Calculated properties

1. Ca$_{3}$InP$_{3}$ in Pnma, H interstitial defect: r2SCAN with HSE06 band edges (+/-) defect level above the top of the valence band 1.12 eV, (+/-) defect level below the bottom of the conduction band 0.56 eV
2. SbOF$_{3}$ in P$\bar{1}$: r2SCAN+rVV10 average volume per atom 15 Å3/atom
3. Ag$_{0.25}$Cu$_{0.75}$InSe$_{2}$ in I$\bar{4}$2d, random substitutional alloy: r2SCAN+rVV10 ΔH$_{f}$ -0.5 eV/atom
4. Cu$_{2}$WO$_{4}$ in P$\bar{1}$, vacancy on the O sublattice, 2i position, fractional coordinates 0.49, 0.45, 0.66: DD-RSH-CAM (remark: further charges may be stable) (2+/+) defect level above the top of the valence band 0.17 eV, (2+/+) defect level below the bottom of the conduction band 3.07 eV, (+/0) defect level above the top of the valence band 1.82 eV, (+/0) defect level below the bottom of the conduction band 1.42 eV
5. ilmenite-type TiSnO$_{3}$, F at the O position: r2SCAN+rVV10 with HSE06 band edges zero-phonon transition energy for hole capture by the q = 0 defect 1.24 eV, Franck-Condon shift d$_{FC}$ for capture of a hole by a center of charge 0 0.70 eV, mean phonon energy of the q → q + 1 hole-capture transition with q = 0 68 meV, HR factor S, lower limit (h⁺ capture, charge state 0) 10.3, classical barrier for nonradiative hole capture in charge state 0 0.10 eV
6. (10$\bar{1}$0)-oriented ScMgPd$_{2}$Ga$_{2}$ surface in P$\bar{3}$m1, outermost layer PdGa, subsurface ScMg: r2SCAN work function 4.5 eV
7. Pt$_{2}$SbTe$_{3}$ in P$\bar{3}$m1: r2SCAN+rVV10 layer exfoliation energy 47.6 meV Å⁻², E$_{exf}$ 225 meV atom⁻¹, monolayer DOS at E$_{F}$ 0.56 per eV per atom, monolayer WF 4.50 eV, monolayer thickness t (top to bottom atomic plane) 2.75 angstrom
8. Ba$_{2}$P$_{2}$Se$_{6}$ in P2$_{1}$/c, vacancy on the Se sublattice, crystallographic site 4e, x/a = 0.33, y/b = 0.52, z/c = 0.26: r2SCAN+rVV10 with HSE06 band edges ZPL (e⁻ capture at q = +1) 2.73 eV, Franck–Condon shift for electron capture at charge +1 0.62 eV, average phonon energy ⟨ħω⟩ for electron trapping at a defect of charge +1 34 meV, Huang–Rhys factor S (lower bound, electron capture, q = +1) 18.3, classical barrier for nonradiative electron capture in the +1 charge state 1.78 eV, peak photon energy emitted if electron capture by the +1 charge state is radiative 2.11 eV
9. Ca5Al2Sb6 in Pbam, Sb vacancy, site 4h at 0.02 0.4 0.5: r2SCAN+rVV10 with HSE06 band edges (+/0) defect level above the top of the valence band 0.29 eV, (+/0) defect level below the bottom of the conduction band 0.34 eV, (0/-) defect level above the top of the valence band 0.49 eV, (0/-) defect level below the bottom of the conduction band 0.14 eV
10. M-type LuTaO$_{4}$ in C2/c, W at the Ta position: HSE06 (+/0) defect level above the top of the valence band 3.68 eV, (+/0) defect level below the bottom of the conduction band 2.03 eV, (0/-) defect level above the top of the valence band 4.52 eV, (0/-) defect level below the bottom of the conduction band 1.20 eV
11. (2$\bar{2}$1)-oriented Na$_{4}$SnO$_{4}$ surface in P$\bar{1}$, outermost layer NaO (out of Na$_{4}$SnO$_{4}$), subsurface Na$_{3}$SnO$_{3}$ (out of Na$_{4}$SnO$_{4}$) and Na$_{4}$SnO$_{4}$, from the bulk band edges: HSE06 E$_{vac}$ − E$_{CBM}$ 2.0 eV
12. C in Fd$\bar{3}$m, Si substitutional paired with an As substitutional: HSE06 (remark: shallow levels aren't counted) q$_{max}$ (most positive stable charge) 1 e, min. stable charge state -1 e
13. (001)-oriented PbSnTe$_{2}$ surface in P4/mmm, outermost layer SnTe, subsurface PbTe, from the bulk band edges: HSE06 valence band maximum below the vacuum level 4.2 eV
14. Ac$_{3}$Si$_{2}$S$_{8}$I in C2/c, S on the I site: HSE06 (+/-) defect level above the top of the valence band 1.58 eV, (+/-) defect level below the bottom of the conduction band 2.43 eV
15. MgZnSe$_{2}$ in Pmn2$_{1}$, interstitial Se, defect formation energy minimized over growth conditions: r2SCAN+rVV10 with HSE06 band edges formation energy in the +2 charge state with the Fermi level at the valence band maximum 1.13 eV, formation energy in the +1 charge state with the Fermi level at the valence band maximum 0.94 eV, formation energy in the 0 charge state with the Fermi level at the valence band maximum 1.47 eV, formation energy in the -1 charge state with the Fermi level at the valence band maximum 4.44 eV, formation energy in the -2 charge state with the Fermi level at the valence band maximum 6.91 eV
16. BaPtZnSn$_{2}$ in P4/nmm, neutral vacancy on the Zn sublattice, zinc-rich environment: r2SCAN formation energy without structural relaxation 0.74 eV, ΔM$_{tot}$ 0.0 μB
17. YAl$_{2}$Ge$_{2}$ in P$\bar{3}$m1, neutral vacancy on the Ge sublattice, germanium-rich environment: r2SCAN formation energy without structural relaxation 2.57 eV
18. Nb5Ni4P4 in I4/m, (100) surface, ending in P over Nb: r2SCAN surface energy per unit area 2.4 J m-2
19. CaAg in Cmcm, (010) surface, ending in Ca over Ag: r2SCAN mean of the two principal surface stresses (tension positive) 0.5 N/m
20. La$_{3}$B$_{2}$N$_{4}$ in Immm: r2SCAN average volume per atom 14 Å3/atom
21. (40$\bar{1}$)-oriented Sc$_{2}$GeTe$_{4}$ surface in C2/m, outermost layer half a layer of Ge, subsurface Te, from the bulk band edges: HSE06 E$_{vac}$ − E$_{CBM}$ 4.2 eV
22. Zn$_{3}$Sb$_{4}$O$_{6}$F$_{6}$ in I$\bar{4}$3m, neutral vacancy on the O sublattice, oxygen-rich environment: r2SCAN ΔE$_{f}$ 3.6 eV
23. monoclinic HfO2 in P21/c, F on O's site next to Sn on Hf's site: HSE06 E$_{b}$ (F$_{O}^{+}$ + Sn$_{Hf}^{0}$ -> (F$_{O}$–Sn$_{Hf}$)$^{+}$, positive = bound) 0.09 eV, E$_{b}$ (F$_{O}^{+}$ + Sn$_{Hf}^{2-}$ -> (F$_{O}$–Sn$_{Hf}$)$^{-}$, positive = bound) 0.88 eV
24. cubic InP in F$\bar{4}$3m, H interstitial defect paired with Cd at the In position: HSE06 (remark: shallow levels aren't counted) charge state with the lowest formation energy at every E$_{F}$ in the gap 0 e